{"formula": "cubic ordered In₀.₇₅Ga₀.₂₅", "sg": "Pm3̄m", "xc": "optPBE-vdW", "C44 [GPa]": 7.23, "polycrystalline Poisson's ratio ν (Hill average)": 0.434, "isotropic aggregate VP [km s⁻¹]": 2.427, "transverse acoustic velocity vT in polycrystalline form [km s⁻¹]": 0.826, "Debye temperature from elastic constants [K]": 93.99}
{"formula": "rocksalt indium phosphide", "xc": "DFT (PBEsol)", "C44 [GPa]": 27.48, "polycrystalline Poisson's ratio ν (Hill average)": 0.299, "isotropic aggregate VP [km s⁻¹]": 4.815, "transverse acoustic velocity vT in polycrystalline form [km s⁻¹]": 2.576, "Debye temperature from elastic constants [K]": 313.9, "observed": "InP (F-43m): Poisson's ratio = 0.36, longitudinal speed of sound = 5.16 km/s, Debye temperature = 420 K; InP (zincblende, F-43m): transverse speed of sound = 3.1 km/s (300 K)"}